[r2SCAN meta-GGA] sphalerite zinc telluride, substitutional F on the Te site, charge +1, F relaxed off the site: off-centre shift of fluorine relative to the lattice site = 0.92 Å